Computed values

According to SOGGA, K$_2$PdH$_6$ (Fm$\bar{3}$m) has an incompressibility of 17 GPa.

According to PET-OMat-S (machine-learned potential), Nb$_2$Ta$_5$ (R$\bar{3}$m) has an incompressibility of 181 GPa.

At the PET-OMat-S (machine-learned potential) level, NpSbTe (P4/nmm) shows an incompressibility of 57 GPa.

According to PET-OMat-S (machine-learned potential), Co$_2$TaSi$_2$ (I4/mmm) has an incompressibility of 206 GPa.

According to PET-OMat-S (machine-learned potential), HgMg$_3$S$_4$ (R3m) has an incompressibility of 53 GPa.

According to GGA-PBEsol, Au$_3$NbSe$_3$Te (R3m) has an incompressibility of 35 GPa.

According to vdW-DF-C09, CuSn$_2$ (Fm$\bar{3}$m) (keeping the IrSn$_2$ lattice) has an incompressibility of 82 GPa.

According to PET-OMat-S (machine-learned potential), FeIr$_2$Ga$_3$ (P4/mmm) has an incompressibility of 194 GPa.

According to PET-OMat-S (machine-learned potential), PbSi$_4$C$_5$ (Cm) has an incompressibility of 177 GPa.

At the GGA-PBEsol level, rock-salt ThN (Fm-3m) shows an incompressibility of 193 GPa. When it is measured, the bulk modulus is 175 GPa (NaCl-type, synchrotron XRD).

At the GGA-PBEsol level, Hf$_2$Zr$_4$RuSn$_2$ (Amm2) shows an incompressibility of 121 GPa.

At the HSE12 level, TiAgZn$_2$ (Fm$\bar{3}$m) shows an incompressibility of 111 GPa.